Calculated properties

HSE06 run on SnIn23Pd3Y6 (space group P2/m) finished: density of states within about 0.4 eV of the Fermi level = 0.319 states/eV per atom
BEEF-vdW run on Sb4TeSe5 (space group Cm) finished: shear modulus (Hill average) = 11.55 GPa, Young's modulus (Hill average) = 27.90 GPa, highest zone-centre vibration of the computed cell = 193.2 cm⁻¹, energy of mixing from Sb2Te3 and Sb2Se3 in the R-3m structure = -3.697 meV/atom, Poisson's ratio (Hill average) = 0.208